First-principles data

## glassy TiSi2O6, one Ne atom, energetically preferred site in one glass model, centered 2.75 Å from the nearest atom of the unperturbed network, closest approach Ne–O at 2.86 Å
rev-vdW-DF2 on r2SCAN+rVV10 geometries results
remark: not checked against measurements; a learned potential made the glass; bonds of the glass change; counted from a lower form of the glass
E_sol (vs. free gas, < 0 if bound): -0.06 eV

## Ti [P63/mmc, no. 194], Cr_i
RPBE on r2SCAN geometries results
remark: not checked against measurements
heat of solution of Cr from bulk chromium: 2.06 eV

## 2H-phase WSe2 (P63/mmc) with 2.08% P-for-Se substitution (dopant concentration 6.7×10²⁰ cm⁻³), bulk layered structure, periodically repeated neutral impurities, r2SCAN+rVV10 lattice of the pure host, spin-orbit coupling not included
HSE06 on r2SCAN+rVV10 geometries results
remark: not checked against measurements
p/NA: 1
calculated Eg (undoped host): 1.497 eV

## gas-phase dissociative electron attachment e⁻ + Te(NHMe)(NEtMe) → Te(NHMe)⁻ + NEtMe
PBE0-D3(BJ)//ωB97X-D3(BJ) results
remark: not checked against measurements
reaction threshold energy from thermochemistry at 0 K: 0.19 eV